| crystal | space group | system | functional | remark | result |
|---|---|---|---|---|---|
| Be4 C5 W3 | P-6m2 | - | r²SCAN | - | E_form -0.21 eV per atom |
| ScCm7Mo6O30 | P1 | - | r²SCAN+U | - | shear modulus of elasticity 45 GPa; modulus of elasticity 118 GPa |
| ScTe3 | Cmcm | - | GGA-PBEsol | - | shear modulus of elasticity 20 GPa; modulus of elasticity 52 GPa |
| Sc3Mg7N2 | R-3m | pair: Mg Sc | PET-MAD scaled to r²SCAN, in a cluster expansion on structures that the potential relaxed and DFT didn't | from a poor fit | degree of antisite disorder at T = 1000 K from an ML-potential cluster expansion rescaled to DFT 0.7 % |
| Cd1 Hg2 Mg1 Te4 | I-42m | - | r²SCAN+rVV10 | - | magnetic moment 0.00 Bohr magnetons per atom |
| Cu2 Ga1 Y1 | Fm-3m | - | DFT-LDA | - | magnetic moment 0.00 Bohr magnetons per atom |
| (530) N4 O1 Si3 Zn1 surface | Cc | - | r²SCAN | may be polar | surface energy per unit area 1.81 J m⁻² |
| Ba1 Bi1 K1 O6 Te1 | R3 | - | r²SCAN | - | magnetic moment 0.00 Bohr magnetons per atom |
| Ba1 Be2 Ir2 | Fddd | - | r²SCAN, with independent particles | - | thin-film extinction coefficient (k) at λ = 193 nm 1.36; film refractive index at 193 nm 1.50; thickness for OD 3 at 193 nm 80 nm |
| As2 Sn1 | Pbam | temperature: 900, bands: hse06, carriers: holes, doping: 19 | strained cells' stresses (r²SCAN+rVV10) | - | longitudinal modulus used as AMSET input 43 GPa |
| H6 Ho1 Lu1 Tc1 | F-43m | - | r²SCAN | 4f moments left out; the magnetic order is undecided | magnetic moment 0.07 Bohr magnetons per atom |
| Ca1 F2 Si1 Zr1 | P3m1 | - | r²SCAN | - | εs 31.2 |
| In3 Li3 Ni4 Pb1 Zr4 | R3m | - | HSE | - | atomic volume 16.4 Å³ per atom |
| Bi1 Ir2 Y5 | I4/mcm | compare: mixture | RPBE | - | volume calculated with the RPBE functional 27.04 Å³ per atom; E_form (GGA-RPBE) -0.754 eV per atom |
| W7GeSi4 | P4/nmm | - | r²SCAN | - | atomic volume 14.6 Å³ per atom |
| Mo1 P6 Si2 W1 | P-3m1 | - | rev-vdW-DF2 | - | magnetic moment 0.00 Bohr magnetons per atom |
| (010) Co3 O8 Ti1 surface | Immm | - | r²SCAN | - | surface energy per unit area 0.84 J m⁻² |
| Al1 Ge2 Y2 | P4/mbm | - | r²SCAN | - | shear modulus of elasticity 51 GPa; modulus of elasticity 127 GPa |
| Ba1 Cu2 O4 | Fmmm | - | HSE06+D3 | - | calculated Eg (direct) 3.05 eV; calculated band gap including spin-orbit coupling 2.71 eV; ρ_calc 5.17 g/cm3; energy relative to competing phases 31 meV/atom |
| zincblende InN | - | - | r²SCAN, with independent particles | - | thin-film extinction coefficient (k) at λ = 193 nm 1.28; film refractive index at 193 nm 2.05 |
| O14 V2 W3 | P21/m | - | r²SCAN+U | - | magnetic moment 0.00 Bohr magnetons per atom |
| Hg2 In4 Mn1 Pb2 | P2/m | wavelength: 633, thickness: 10 | r²SCAN, from the optical spectrum | - | free-carrier plasma frequency ωp 4.74 eV |
| Ag6 Li1 Na1 Ni2 O12 Pd2 | R3 | temperature: 600, bands: hse06, doping: 19 | Boltzmann transport with scattering in proportion to the density of states (r²SCAN's bands fitted to HSE06's, with spin-orbit coupling) | - | thermopower at n = 10¹⁹ cm⁻³ and T = 600 K with a scattering rate proportional to the density of states -472 μV/K; Seebeck coefficient at 600 K and a hole concentration of 10¹⁹ cm⁻³ (scattering rate proportional to the DOS) 497 μV/K |
| (211) Br2 Cd1 Cs1 I1 surface | P4/mmm | - | r²SCAN | - | ionisation energy 6.79 eV |